Calculated properties

Within HSE, the strontium calcium tin oxide SrCaSnO4 (space group #63) is found to have a calculated smallest valence-to-conduction band gap at the same k-point of 4.521 eV.